DFT results

DFT (PBEsol) predicts that HgZn4Se2STe2 (space group R3m) (remark: doubtful: the cell and its end members may not have kept one structure) has an energy of mixing from HgZn4Se3Te2 and HgZn4S3Te2 in the R3m structure of 3.541 meV/atom.